DFT results

HSE06-D3(BJ)//r2SCAN+rVV10 predicts that the reaction O-H* + Mn(EtCp)2 → O-Mn(EtCp)* + EtCpH (first ligand exchange) on SiO₂(101) surface (α-cristobalite) bearing 4.9 OH/nm² as single silanols (A = 1.63 nm² per surface cell) (remark: not checked against measurements) has a desorption energy of the gaseous product of 1.09 eV.
RPBE//r2SCAN+rVV10 gives the etch step (*Si)2(*SiH)Si(OH) + H2O(g) + H2O(g) → (*Si)(*SiH)Si(OH)2 + *SiH + H2O(g) (H2O breaking the Si-Si back bond, with a second H2O as the proton's relay) on OH/H-terminated Si(100)-(2×1), one OH and one H per dimer, with the OH groups all on one side of the row (surface area of 1.18 nm² per cell) (remark: not checked against measurements; a better way to the gas may need less) a desorption energy of the gaseous product of 0.02 eV.
HSE06-D3(BJ)//r2SCAN+rVV10 gives the reaction H* + H* → H2(g) (recombinative desorption) at neighbouring atoms of two dimers in one row (Ge-H and Si-H) on otherwise clean Ge(001)-2×1 (2.56 nm² cell) (remark: not checked against measurements; includes a rearrangement after desorption) a desorption energy of the gaseous product of -0.03 eV.
HSE06-D3(BJ)//r2SCAN+rVV10 predicts that the etch step (*N)3SiF + HF(g) + NH3(g) → (*N)2SiF2 + *NH + NH3(g) (HF breaking the Si-N back bond, with NH3 as the proton's relay) on amorphous Si3N4 with 4.3 NH2 and 4.3 NH per nm² (at the Si that starts bonded to F at 1.60, N at 1.73, N at 1.76 and N at 1.78 Å, whose 1.73 Å bond breaks, 1.16 nm² cell) (remark: not checked against measurements; a better way to the gas may need less; its edge-sharing tetrahedra may be unusually reactive; one patch of a glass that a learned potential made; one site of one small amorphous model; other bonds change too; the surface is metastable, as it has a lower form) has a desorption energy of the gaseous product of 0.47 eV.